## O_i near the a-SiO2/a-InGaZnO4 interface, site 5.7 Å into a-InGaZnO4 as measured from interface 1, bonding partners 1 In + 1 O + 1 Zn and 2 Ga + 1 In + 1 Zn in charge states +2 and -2, respectively
HSE results
remark: one site in one model; a metastable level; includes a wider rearrangement of the stack; the defect moves or rebonds away from this site; not converged with the cell's size; its depth differs with its charge; this method missed its lab check
transition level above valence band of amorphous InGaZnO4 (-1/-2): 1.44 eV
transition level below conduction band of amorphous InGaZnO4 (-1/-2): 1.18 eV
transition level above valence band of amorphous SiO2 (-1/-2): 2.62 eV
transition level below conduction band of amorphous SiO2 (-1/-2): 4.85 eV

## O_i near the a-Al2O3/a-InGaZnO4 interface, 4.4 Å deep in the amorphous InGaZnO4 measured from interface #1, number of bonds: 2 to O for charge +2 e, 2 to Ga and 1 to Zn for charge -2 e
r²SCAN results
remark: one site in one model; the glass itself may hold the carrier; includes a wider rearrangement of the stack; the defect moves or rebonds away from this site; not converged with the cell's size; the same calculation in HSE06 missed its lab check
transition level above valence band of amorphous InGaZnO4 (0/-2): 0.79 eV

## Ga vacancy with extra H near the interface of a-HfO2 deposited on a-InGaZnO4, 1.0 angstroms inside the InGaZnO4 (amorphous) from interface 1
r²SCAN results
remark: one site in one model; a metastable level in HSE06; the glass itself may hold the carrier; includes a wider rearrangement of the stack; an unsure charge correction; the same calculation in HSE06 missed its lab check
transition level above valence band of amorphous InGaZnO4 (+3/+2): 0.92 eV